Simulation summary

| formula | symmetry | case | functional | remark | result |
|---|---|---|---|---|---|
| CuAsO$_4$ | C2/m | - | HSE | - | computed single-layer band gap 2.46 eV |
| Ca$_2$MnGaO$_5$ | Ima2 | - | r2SCAN+U | - | formation enthalpy -2.7 eV/atom |
| tetragonal germania | - | pair made of a Sb-for-Ge substitution and a vacant Ge site | HSE | the host may rearrange around Sb_Ge–v_Ge(+3); a lower state of Sb_Ge–v_Ge(+3) may be missing; the host may rearrange around Sb_Ge–v_Ge(+1) | (3+/1+) CTL above the VBM 0.43 eV; (3+/1+) CTL below the CBM 3.31 eV |
| alpha-Al2O3 | R-3c | Ge on Al's site next to Zn on Al's site | HSE | - | complex binding energy for Fermi energy at the valence band edge (energy cost of separating the pair) -0.36 eV; complex binding energy for Fermi energy at mid-gap (energy cost of separating the pair) 0.68 eV; complex binding energy for neutral defects (energy cost of separating the pair) 5.60 eV |
| K$_3$NaTh$_2$O$_6$ | C2/c | Ho-for-Na substitution | r2SCAN with HSE06 band edges | further charges may be stable | N$_{unpaired}$ (excluding 4f, q = +2) 0.00; N$_{unpaired}$ (excluding 4f, q = +1) 1 |
| BiGaTeO$_6$ | P312 | excess electron self-trapped as a small polaron | r²SCAN | - | polaron binding energy 0.61 eV; level position below the CBM 1.93 eV; structural distortion energy ΔE$_{dist}$ 1.32 eV; migration barrier 0.43 eV |
| Ba2RhPdIn6 | Immm | (011) surface, ending in half a plane of Pd over Ba | r²SCAN | - | surface formation energy 0.7 J/m² |
| HfTiO4 | I41/a | (101) surface, ending in O over Hf, from the bulk band edges | r²SCAN | - | electron affinity χ 2.7 eV |
| ZnMnS$_2$ | P3m1 | (10-10) surface plane, top layer MnS, then ZnS, from the bulk band edges | r²SCAN | - | VBM depth below vacuum 5.8 eV |
| delafossite silver aluminum oxide | R-3m | Cl-for-O substitution, reservoirs: phases into which the host would decompose | r2SCAN with HSE06 band edges | - | formation energy (charge +1, Fermi level at VBM) 2.31 eV; formation energy (charge 0, Fermi level at VBM) 5.05 eV |
| zinc-blende gallium(III) arsenide | F-43m | migration of the O interstitial, q = 0 | HSE | - | migration barrier in all three dimensions 1.79 eV |
| Mn₃YBa₄O₁₂ | No. 166 | (0001) facet, top layer 2 O (out of 3 O), then Ba and Mn | r²SCAN | - | vacuum work function 3.9 eV |
| CuAlCl4 | P-42c | Mg on Cu's site, in the growth that favours it most | r2SCAN with HSE06 band edges | - | formation energy with the Fermi level at midgap 2.18 eV |
| Sc$_3$SbSe$_2$ | C2/c | (10-1) surface plane, top layer Sc$_3$SbSe$_2$, then Sc$_3$SbSe$_2$ | r²SCAN | - | vacuum work function 3.4 eV |
| Na(CH$_4$ON$_2$)Cl·H$_2$O | C2 | (20-1) surface plane, top layer H, then HCl, from the bulk band edges | HSE | - | electron affinity χ 1.1 eV |
| AgCuGa2Se4 | I-4 | F on Se's site, in the growth that favours it most | r2SCAN with HSE06 band edges | - | formation energy with the Fermi level at midgap 1.37 eV |
| hexagonal FeInO$_3$ | - | (10-10) surface plane, top layer FeO$_2$, then In$_2$O$_2$ | r2SCAN+U | - | atom-projected moment m of the Fe atoms closest to the surface 3.71 Bohr magnetons |
| K$_2$Ga$_3$ | I4/mmm | neutral vacant K site, 4e (0, 0, 0.39), K-rich environment | r²SCAN | - | E$_{form}$ 0.4 eV |
| zinc-blende boron nitride | - | migration of the Al interstitial, q = +1 | HSE | At the highest saddle the closed shell isn't the lowest electronic state; this method missed its lab check | migration energy for three-dimensional diffusion 4.18 eV |
| Y5ScN6 | C2/m | S on N's site, site 8j at 0.24 0.34 0.75 | r2SCAN with HSE06 band edges | - | (1+/0) CTL above the VBM 1.07 eV; (1+/0) CTL below the CBM 0.00 eV |
| CdIn2SiAs4 | I-42m | (102) surface, ending in As over CdIn2SiAs2, from the bulk band edges | r2SCAN+rVV10 | - | VBM depth below vacuum 5.2 eV |
| Li2W2O7 | P-1 | N on O's site, site 2i at 0.05 0.11 0.63 | r2SCAN with HSE06 band edges | - | no-phonon line energy for electron trapping by the defect in charge state 0 2.77 eV; reorganization energy for electron capture by the q = 0 defect 1.20 eV; avg. phonon energy (e⁻ capture at q = 0) 64 meV; S (Huang–Rhys, lower bound) for e⁻ capture at q = 0 18.8; classical electron capture barrier for charge state 0 0.51 eV; PL peak position for radiative electron capture by the 0 charge state 1.57 eV |
| GaAlAsP | R3m | (11-20) surface plane, top layer GaAlAsP, then GaAlAsP | r²SCAN | - | surface LUMO depth below the bulk conduction band minimum 0.35 eV; average surface stress (f$_{xx}$ + f$_{yy}$)/2 (positive in tension) 0.6 N/m |
| β-gallium(III) oxide | C2/m | O self-interstitial | HSE | further charges may be stable | (0/2-) CTL above the VBM 3.38 eV; (0/2-) CTL below the CBM 0.83 eV |